Calculated properties

| compound | symmetry | functional | remark | result |
|---|---|---|---|---|
| lanthanum manganese iron oxide LaMnFeO<sub>5</sub> | Pbam | r²SCAN+U | - | shear modulus 75.2 GPa; E-modulus 197 GPa; negative ratio of transverse to axial strain 0.31; density ρ 5.68 g/cm3; bulk modulus (K) 173 GPa; universal elastic anisotropy index 0.26 |
| calcium nickel germanide Ca<sub>2</sub>NiGe<sub>3</sub> | Fmmm | r2SCAN | metallic, and in good metals electrons carry most of the heat | B/G ratio 1.54; longitudinal elastic wave velocity (v<sub>l</sub>) 5.14 km/s; v<sub>t</sub> 3.03 km/s; average sound speed v<sub>avg</sub> 3.36 km/s; Debye temperature (Θ<sub>D</sub>) 362 K; glass limit of κ<sub>lat</sub> 0.82 W m⁻¹ K⁻¹ |
| intermetallic PtIn<sub>4</sub> | I4/mmm | r2SCAN | - | energy width ΔE of the hyperbolic window 0.00 eV; average imaginary part of the interband relative permittivity (800–2500 nm) 31 |
| rubidium niobium nickel sulfide RbNbNiS<sub>3</sub> | P2<sub>1</sub>/m | r2SCAN | - | Rb 4p orbital occupancy per atom 6.0; Rb 4p-band center vs. E<sub>F</sub> (occupied states) -12.10 eV; Ni 3d orbital occupancy per atom 8.8; Ni 3d-band center vs. E<sub>F</sub> (occupied states) -2.21 eV; Nb 4d orbital occupancy per atom 4.0; S 3p orbital occupancy per atom 4.7 |